Simulation summary

rhombohedral SbSiTe3 (R-3) was studied in r²SCAN+D4, where its magnetic moment equals 0.00 μB/atom.
Within PBEsol, orthorhombic Sn4Au4Ba3 (Immm) is found to have a magnetic moment of 0.00 μB/atom.
Within r2SCAN, tetragonal Ga4Ni9Mn3 (P4/mmm) is found to have a magnetic moment of 0.95 μB/atom.
Within r2SCAN, hexagonal PbTi3 (P63/mmc) is found to have a magnetic moment of 0.00 μB/atom.
TmRuPO (P4/nmm) was studied in HSE06 (remark: 4f moments left out), where its magnetic moment equals 0.00 μB/atom.
Within LDA, orthorhombic Cr2B3 (Cmcm) is found to have a magnetic moment of 0.00 μB/atom.
Within r2SCAN, trigonal Fe3VSi2 (P-3m1) is found to have a magnetic moment of 0.00 μB/atom.
Within r2SCAN, Ca2Pd3Al (R-3m) is found to have a magnetic moment of 0.00 μB/atom.
orthorhombic ZnNiY2 (Amm2) was studied in r2SCAN, where its magnetic moment equals 0.00 μB/atom.
Within r²SCAN+rVV10, tetragonal BiZnBaF (P4/nmm) is found to have a magnetic moment of 0.00 μB/atom.
tetragonal Ru2HoSi2 (I4/mmm) was studied in r2SCAN (remark: 4f moments left out), where its magnetic moment equals 0.00 μB/atom.
Within r2SCAN, Rb6KO (C2/c) is found to have a magnetic moment of 0.00 μB/atom.
Within r2SCAN, orthorhombic NbScSi (Pnma) (remark: the magnetic order is undecided) is found to have a magnetic moment of 0.19 μB/atom.
cubic dititanium carbide was studied in r2SCAN, where its magnetic moment equals 0.00 μB/atom.
Within HSE06+D3, rhombohedral SnGe4Te4Se (R3m) is found to have a magnetic moment of 0.00 μB/atom.
Within r2SCAN, orthorhombic AlHf3C (Cmcm) is found to have a magnetic moment of 0.00 μB/atom.
trigonal NbTi3La3Ba2O15 (P3c1) was studied in r2SCAN, where its magnetic moment equals 0.00 μB/atom.
Within r²SCANh, spinel tritin tetranitride is found to have a magnetic moment of 0.00 μB/atom.
Within r2SCAN, Zr4Zn2O (Fd-3m) is found to have a magnetic moment of 0.00 μB/atom.
Within r2SCAN, hexagonal ordered Hf0.5Zr0.5N (P63/mmc) is found to have a magnetic moment of 0.00 μB/atom.
cubic Ti4Fe3CaO12 (Im-3) was studied in HSE06 (remark: the magnetic order is undecided), where its magnetic moment equals 0.00 μB/atom.
Within r²SCAN+rVV10, pyrochlore yttrium hafnate (Fd-3m) is found to have a magnetic moment of 0.00 μB/atom.
tetragonal LaCa4Te5 (I4/mmm) was studied in PBEsol, where its magnetic moment equals 0.00 μB/atom.
cavoite (V3CaO7) was studied in r²SCAN+U (remark: the magnetic order is undecided), where its magnetic moment equals 0.00 μB/atom.
trigonal InRh3Y2 (P-3m1) was studied in r2SCAN, where its magnetic moment equals 0.00 μB/atom.
monoclinic BiMg3Sb (P21/m) was studied in HSE06, where its magnetic moment equals 0.00 μB/atom.
Within r2SCAN, orthorhombic Cd5Au3Rb (Cmcm) is found to have a magnetic moment of 0.00 μB/atom.
hexagonal InAuPr (P-62m) was studied in r2SCAN (remark: 4f moments left out), where its magnetic moment equals 0.00 μB/atom.
rhombohedral Y2CS (R-3m) was studied in r2SCAN, where its magnetic moment equals 0.00 μB/atom.
Cu3VSe4 (P-43m) was studied in r2SCAN, where its magnetic moment equals 0.00 μB/atom.
Within r2SCAN, Ba3Pt2Zn2As4 (P-3m1) is found to have a magnetic moment of 0.00 μB/atom.
Within rev-vdW-DF2, rhombohedral Sc2N (R-3m) is found to have a magnetic moment of 0.00 μB/atom.